Calculated properties

r²SCAN gives an In atom (bonded to 4 O and 1 H; to 5 O without the defect; 2.04 Å from the defect) at an O vacancy holding two H (charge +2; as one H on metal and a hydroxyl; the missing O was bonded to 1 In and 2 Zn; nearest metals Zn at 1.7 Å, In at 2.1 Å, Zn at 2.5 Å, In at 3.4 Å and In at 3.5 Å) in amorphous InZnO_x (In/Zn = 2/1) (remark: such values missed their lab check, which had only other elements; a learned potential made the glass) a quadrupole coupling constant C_Q of ¹¹⁵In of 239 MHz and an EFG asymmetry parameter η of 0.59.
r²SCAN molecular dynamics gives one impact of a neutral 25 eV Xe atom on fluorinated monoclinic HfO2(-111) surface with 18.3 F atoms per nm² (projectile launched perpendicular to the surface, aimed to miss fluorine at height 1.0 Å by 1.14 Å and hafnium at depth 0.5 Å by 1.30 Å, 0 K substrate, negative depths lie above the highest host atom) (remark: the total energy wasn't well conserved; one trajectory, not a mean) a lattice kinetic energy of the slab at time 345.1 fs of 5.73 eV.
r²SCAN+rVV10 with PBEsol's Born charges and ε∞ predicts that the Ruddlesden-Popper phase Ca4Zr3O10 ((001) film at +2% biaxial strain, space group Pc, the ideal Ruddlesden-Popper cell's axes a ≤ b, single domain at 0 K and fixed strain) (remark: not checked against measurements; the Ruddlesden-Popper cell can't hold tilts that may lower it) has a mean static dielectric constant ε_0 of 28.8, a static dielectric constant ε_s normal to the film plane of 22.1, an ε_a(0) of 32.2, a static dielectric tensor component ε_bb of 32.2 and a static permittivity ε_c of 22.1.
DFT-LDA gives Si- and Ti-codoped o-HfO2 (Pca2₁), Si at 6.25% and Ti at 6.25% of the cation sublattice (σ = 0, single SQS configuration, Hf28Si2Ti2O64) (remark: not checked against measurements; the polar phase is strongly distorted) a computed bandgap energy (counting any defect levels) of 2.95 eV.
rev-vdW-DF2 predicts that Co(CO)3(NO) on Si-terminated CoSi2(111) with 5.4 Co atoms per nm² preadsorbed (slab area 1.12 × 10⁻¹⁴ cm² per cell) (remark: this method missed its lab check on clean surfaces; an adsorbed state may be short-lived; it may split as it lands) has an adsorption energy (negative values indicate binding) of -2.79 eV.
RPBE on r²SCAN geometries gives Mo on Si's site in NbSi2 in P6222 (rich limits set by the pure elements or spontaneous vacancies, ignoring other compounds) (remark: not checked against measurements) a solution energy of Mo under Nb-rich conditions, relative to bulk Mo of 1.55 eV and a solution energy of Mo under Si-rich conditions, relative to bulk Mo of 2.34 eV.
TASK predicts that a Ga dangling bond (backed by three N) with added SH near the interface of HfO2 on GaN(0001) (Ga-face GaN(0001)/HfO2, interface no. 1, 0.7 Å on the GaN side) (remark: one site in one model; a lower structure may be missing; the passivant also bonds to other atoms; its depth differs with its charge; the same calculation in HSE06 missed its lab check) has a +2/0 CTL relative to the GaN VBM of 0.30 eV.
HSE06 on r²SCAN geometries predicts that a Ga atom (bonded to 4 O and 1 H; to 5 O without the defect; 1.76 Å from the defect) at interstitial H (charge -1; as H on metal; nearest metals Ga at 1.7 Å, Ga at 1.8 Å, Zn at 2.7 Å, Zn at 3.0 Å and Ga at 3.1 Å) in amorphous GaZnO_x (Ga/Zn = 2/1) (remark: such values missed their lab check; a learned potential made the glass; usually not the lowest form at this charge) has a ⁷¹Ga C_Q of 6.3 MHz.
HSE06 on r²SCAN+rVV10 geometries gives yttrium- and molybdenum-codoped HfO2, space group Pbcn (No. 60), cation-site fractions 12.5% Y and 6.25% Mo (σ = 0, single SQS configuration, Hf26Y4Mo2O64) (remark: not checked against measurements) a highest occupied energy level vs. that of the polar Pca2_1 polymorph, aligned on the anions of -0.25 eV and a conduction band minimum relative to that of the polar Pca21 phase (aligned at the anions) of 0.24 eV.
HSE gives the silicon–hydrogen complex (Si_Ga–H_i) in zinc-blende AsGa (charge +1, spin 1/2, about C3v symmetry, nucleus: Si with 1 H at 1.54 Å and 3 As at 2.36 Å, part of the defect, 3.4 Å from the atom with the most spin) (remark: this charge is never the stable one; the isotropic part lacks core polarization) a smallest-magnitude principal value of the ²⁹Si hyperfine tensor of -210 MHz, an intermediate-magnitude principal value of the ²⁹Si hyperfine tensor of -210 MHz and a largest-magnitude principal value of the ²⁹Si hyperfine tensor of -291 MHz.
harmonic transition-state theory on RPBE//rev-vdW-DF2 predicts that the reaction Rh(CH2CHCHCH2)(Cp)* → Rh(CH2CHCHCH)(Cp)* + H* on Rh(100) (remark: it probably has a faster way to split) has a common logarithm of the reaction probability per molecule striking the surface from the gas at 300 °C of 0.0.
HISS gives Al on Si's site next to Al on Si's site in diamond cubic Si in Fd-3m (net spin 0 μB at charge 0 and 1 μB at charge -1) (remark: such values missed their lab check) a reorganization energy in charge state 0, from the optimized geometry of charge state -1 of 0.29 eV, a Huang–Rhys factor in charge state 0, starting from the geometry of charge state -1 of 11, an effective phonon energy ħΩ in charge state 0, along the 0/-1 configuration coordinate of 25 meV, a reorganization energy in charge state -1, from the optimized geometry of charge state 0 of 0.42 eV, a Huang–Rhys factor in charge state -1, starting from the geometry of charge state 0 of 11 and an effective phonon energy ħΩ in charge state -1, along the 0/-1 configuration coordinate of 38 meV.
PBEsol on r²SCAN geometries gives K migration by the vacancy mechanism in TiC in Fm-3m (on Ti's site, paired with a vacancy of Ti) (remark: not checked against measurements) a binding energy of the solute–vacancy pair (positive values mean binding) of 4.33 eV.
GGA-PBEsol predicts that diffusion of the Au_Ni-V_Ni complex in fcc Ni (path: the lowest for long-range travel) (remark: the same calculation in RPBE missed its lab check) has a lowest principal component of the activation elastic dipole tensor, transition state minus the orientation average of the ground state (positive if the crystal expands) of -2.0 eV, an intermediate principal component of the activation elastic dipole, saddle point minus orientation-averaged ground state (positive if it expands the crystal) of 0.5 eV and a highest principal value of the activation elastic dipole tensor (saddle point minus orientation-averaged ground state, positive for expansion) of 8.6 eV.
r²SCAN ΔSCF on r²SCAN+rVV10 geometries gives a surface O atom (bonded to H and Zn; accepting an H bond from O; 0.6 Å above the adsorbate-free surface's top heavy atom; one of 2 alike) beside intact adsorbed H2O2 on hydroxylated wurtzite ZnO(0001) (5.6 bridging OH/nm²) (θ = 0.92 nm⁻²) (remark: the slab has an unscreened polarization field; at best metastable, as a reacted form is lower; a bond of the surface opens) a relaxation contribution to the O 1s chemical shift with respect to the substrate peak of 1.43 eV.
HSE predicts that an oxygen vacancy close to the interface between amorphous SiO2 and (010) β-Ga2O3 (site 2.4 Å inside β-Ga2O3, measured from interface 1, coordinated by 4 Ga) (remark: one site in one model; this method missed its lab check) has a Hubbard U of the defect level, U_eff, with q = +1 as the middle charge state of -0.77 eV.
PBEsol on HSE06 geometries gives the zirconium–oxygen complex (Zr_Si–O_i) in alpha-quartz O2Si in P3221, trigonal (charge -1, spin 1/2, about C1 symmetry, nucleus: O with 1 Si at 1.68 Å and 1 Zr at 2.05 Å, part of the defect, 2.04 Å from the atom with the most spin) a ¹⁷O Fermi contact term of -13.9 MHz, an anisotropic part b of the ¹⁷O hyperfine interaction (A∥ = a_iso + 2b) of -70.2 MHz, an e²qQ/h for ¹⁷O of -4.60 MHz and a spin density integrated over the atom's Voronoi cell of 0.429 electrons.
a mean-field microkinetic model on optB88-vdW//rev-vdW-DF2 (worse than guessing on published processes) predicts that TiSi2 deposited by thermal ALD (TiCl4 pulse, then SiCl4 pulse, then H2 pulse) on Si/Ti-terminated C54-TiSi2(131) (axes a < b < c) (doses: 10 Pa for 2 s then 100 Pa for 10 s then 100 Pa for 10 s, with 5 s purges) (remark: this model missed its lab check; some by-products' volatility is assumed; etching; that may be false, as this functional puts deposition too far uphill; the amount may depend on the film's assumed reach) has a net number of Si atoms deposited per unit area per cycle at 400 °C of -1.5 atoms/nm² and a net number of Ti atoms deposited per unit area per cycle at 400 °C of -0.73 atoms/nm².
r²SCAN+rVV10 gives OH on S's site in free-standing monolayer GeS (puckered) (remark: not checked against measurements) a formation energy when neutral (from O2 gas, H2 gas and α-S) of -0.76 eV.
DD-PBE0 on HSE06 geometries predicts that the titanium–zirconium complex (Ti_Al–Zr_Al) in wurtzite AlN in P63mc, hexagonal (charge 0, spin 1, about Cs symmetry, nucleus: Al with 4 N at 1.88 to 1.92 Å, 3.0 Å from the atom with the most spin) (remark: the ground state is unsure; the isotropic part lacks core polarization) has a ²⁷Al Fermi contact coupling A_iso of 9.04 MHz and a ²⁷Al dipolar hyperfine coupling b (A_∥ = a_iso + 2b) of 0.51 MHz.
r²SCAN gives an In atom (neighbours O at 2.10, 2.12, 2.13, 2.14 and 2.37 Å; nearest metal In at 3.11 Å; 2.0 Å from the defect) with the most spin in its sphere at an O vacancy with one H 3.6 Å away (charge 0; as H on metal; the missing O was bonded to 4 In; the metals nearest to the vacant site are In at 2.0 Å, In at 2.2 Å, In at 2.4 Å, In at 2.5 Å and In at 3.5 Å) in amorphous In-Zn oxide (In:Zn = 5:1) (remark: not checked against measurements; a learned potential made the glass; it may ionize in a larger cell; this method's Ga and In couplings were 30 to 70% too small in two measured radicals; the isotropic part lacks core polarization; this form is never the stable one in HSE06) a ¹¹⁵In hyperfine tensor average (A_xx + A_yy + A_zz)/3 of 1382 MHz, a smallest-magnitude principal value of the ¹¹⁵In hyperfine tensor of 1336 MHz, an intermediate-magnitude principal value of the ¹¹⁵In hyperfine tensor of 1339 MHz and a principal ¹¹⁵In hyperfine coupling constant of greatest magnitude of 1472 MHz.
a collision-limit estimate on PBE0-D3(BJ) with Lindemann falloff predicts that the gas-phase reaction CF2C(OH)CHC(CF3)OH → CF2C(O)CHC(CF3)OH + H (remark: not checked against measurements) has a log10 of the upper limit to the rate constant in s⁻¹ at 300 °C in 100 Pa of N2 of -9.0.
HSE predicts that an O vacancy near the interface of amorphous ZrO2 on amorphous Al2O3 (3.2 Å into the amorphous ZrO2 from interface 1, at a site bonded to 3 Zr) (remark: one site in one model; a metastable level; the glass itself may hold the carrier; this method missed its lab check; includes rebonding) has a charge transition level above the a-ZrO2 VBM for 0 → +1, at the fixed geometry of the initial charge state of 3.03 eV, an E(q = +1, geometry of q = 0) − E(q = +1, relaxed geometry) of 1.32 eV and a ΔQ (+1/0) of 16.2 amu^½ Å.
B3LYP-D4/C-PCM gives the intermediate of water-mediated Ge-Si bond cleavage in Ge(OH)F2-SiH3 (SiGe cluster model) in aqueous solution (3 further explicit waters, in pure water, associative path; at this point: adduct) an internuclear distance of the scissile Ge–Si bond to the leaving group of 2.388 angstrom.